## Ti2Sn2TeS3Se4, two-dimensional (2D) nanosheet
MACE-MPA-0 (machine-learned potential) results
E_mix (reference: TiSnS2Se2 and TiSnTe2Se2 sheets of the same type): 1.691 meV per atom